Calculated properties

We ran r2SCAN meta-GGA on Ca<sub>5</sub>CuZn<sub>4</sub> in P4/mmm, no. 123 and found that its shear modulus is 22.0 GPa, its elastic modulus is 55.2 GPa, its Poisson ratio is 0.25, its theoretical density is 3.65 g/cm3, its bulk modulus (K) is 37.4 GPa and its universal anisotropy is 0.45.

We ran r2SCAN meta-GGA on Y<sub>3</sub>RuRh<sub>2</sub> in Cmmm, no. 65 and found that its shear modulus is 47.2 GPa, its elastic modulus is 125 GPa, its Poisson ratio is 0.32, its theoretical density is 8.03 g/cm3, its bulk modulus (K) is 118 GPa and its universal anisotropy is 0.20.

When MgIn<sub>2</sub>GeO<sub>6</sub> in R3, no. 146 is calculated with r2SCAN meta-GGA, the shear modulus is 86.7 GPa, the elastic modulus is 221 GPa, the Poisson ratio is 0.28, the theoretical density is 6.38 g/cm3, the bulk modulus (K) is 160 GPa and the universal anisotropy is 0.25.

We ran r2SCAN meta-GGA on SrY3Ru in P63/mmc and found that its shear modulus is 21.6 GPa, its elastic modulus is 52.9 GPa, its Poisson ratio is 0.23, its theoretical density is 4.61 g/cm3, its bulk modulus (K) is 32.3 GPa and its universal anisotropy is 0.15.

When Sc(NO<sub>3</sub>)<sub>2</sub>(OH)·3H<sub>2</sub>O in P-1, no. 2 is calculated with r²SCAN+rVV10, the shear modulus is 10.5 GPa, the elastic modulus is 27.2 GPa, the Poisson ratio is 0.29, the theoretical density is 2.11 g/cm3, the bulk modulus (K) is 17.2 GPa and the universal anisotropy is 3.6. In the lab, Sc(NO3)2(OH)·3H2O (P-1) shows a density of 1.889 g/cm³ (triclinic).

When Sc<sub>4</sub>RhCu<sub>2</sub>Al in R-3m, no. 166 is calculated with r2SCAN meta-GGA, the shear modulus is 44.0 GPa, the elastic modulus is 115 GPa, the Poisson ratio is 0.31, the theoretical density is 5.17 g/cm3, the bulk modulus (K) is 101 GPa and the universal anisotropy is 0.47.

When Sc<sub>3</sub>CuAu<sub>2</sub>In<sub>3</sub> in P-62m, no. 189 is calculated with r2SCAN meta-GGA, the shear modulus is 57.5 GPa, the elastic modulus is 145 GPa, the Poisson ratio is 0.26, the theoretical density is 8.83 g/cm3, the bulk modulus (K) is 101 GPa and the universal anisotropy is 0.45.

We ran r²SCAN+U on VBO<sub>3</sub> (vanadium borate) in P2<sub>1</sub>/m, no. 11 and found that its shear modulus is 75.6 GPa, its elastic modulus is 198 GPa, its Poisson ratio is 0.31, its theoretical density is 3.85 g/cm3, its bulk modulus (K) is 172 GPa and its universal anisotropy is 2.2.

When TiPdPt<sub>6</sub> in P4/mmm, no. 123 is calculated with r2SCAN meta-GGA, the shear modulus is 93.1 GPa, the elastic modulus is 249 GPa, the Poisson ratio is 0.34, the theoretical density is 18.2 g/cm3, the bulk modulus (K) is 254 GPa and the universal anisotropy is 0.28.

We ran r²SCAN+U on Ca3V2Si3O12 in P-1 and found that its shear modulus is 78.8 GPa, its elastic modulus is 202 GPa, its Poisson ratio is 0.28, its theoretical density is 3.76 g/cm3, its bulk modulus (K) is 156 GPa and its universal anisotropy is 0.06. Measurements on Ca3V2Si3O12 (garnet, Ia-3d) find a density of 3.765 g/cm³ (298 K, X-ray diffraction).

We ran r2SCAN meta-GGA on orthorhombic NaZnSiO₃(OH) in P2₁2₁2₁, orthorhombic and found that its shear modulus is 33.4 GPa, its elastic modulus is 87.0 GPa, its Poisson ratio is 0.30, its theoretical density is 3.27 g/cm3, its bulk modulus (K) is 72.8 GPa and its universal anisotropy is 0.11.

We ran r²SCAN+U+rVV10 on Mn(SO<sub>4</sub>)<sub>2</sub> (manganese(IV) sulfate) in C2/m, no. 12 and found that its shear modulus is 13.5 GPa, its elastic modulus is 34.1 GPa, its Poisson ratio is 0.27, its theoretical density is 3.02 g/cm3, its bulk modulus (K) is 16.4 GPa and its universal anisotropy is 10.

When CoRh6Ir in P4/mmm is calculated with r2SCAN meta-GGA, the shear modulus is 159 GPa, the elastic modulus is 399 GPa, the Poisson ratio is 0.26, the theoretical density is 13.3 g/cm3, the bulk modulus (K) is 275 GPa and the universal anisotropy is 0.37.

When MgCu<sub>5</sub>In<sub>2</sub> in P4/mmm, no. 123 is calculated with r2SCAN meta-GGA, the shear modulus is 35.9 GPa, the elastic modulus is 96.8 GPa, the Poisson ratio is 0.35, the theoretical density is 8.05 g/cm3, the bulk modulus (K) is 106 GPa and the universal anisotropy is 5.6.

We ran r²SCAN+rVV10 on Sr<sub>2</sub>BiGaSe<sub>5</sub> in Cmc2<sub>1</sub>, no. 36 and found that its shear modulus is 22.8 GPa, its elastic modulus is 58.5 GPa, its Poisson ratio is 0.28, its theoretical density is 5.75 g/cm3, its bulk modulus (K) is 44.5 GPa and its universal anisotropy is 0.87.

When TaNbSi<sub>2</sub>Sb<sub>2</sub> in P4mm, no. 99 is calculated with r2SCAN meta-GGA, the shear modulus is 106 GPa, the elastic modulus is 255 GPa, the Poisson ratio is 0.21, the theoretical density is 8.70 g/cm3, the bulk modulus (K) is 145 GPa and the universal anisotropy is 0.09.